Computed values

Within PBEsol, Si: silicon with 3 B, 1 N and 1 H added, and 3 Si removed, in charge state −2, structure 94d7e6 is found to have an energy relative to the initial configuration of -1.75 eV.